Simulation summary

wurtzite AlN (P63mc), S on N's site next to Sc on Al's site, charge 0, spin 1/2, about Cs symmetry, nucleus: N with 3 Al at 1.83 to 1.85 Å and 1 Sc at 2.14 Å, 2.14 Å from the atom with the most spin
functional: HSE06 hybrid DFT
isotropic hyperfine parameter A_iso of ¹⁴N: -1.31 MHz
¹⁴N dipolar HFCC A_dip (A∥ = A_iso + 2A_dip): 1.23 MHz
CQ(¹⁴N): -0.82 MHz
electric field gradient asymmetry parameter: 0.24
spin-up minus spin-down electron count in the atom's Voronoi cell: 0.033 electrons
local p-channel spin population (PAW-sphere projection): 0.006 electrons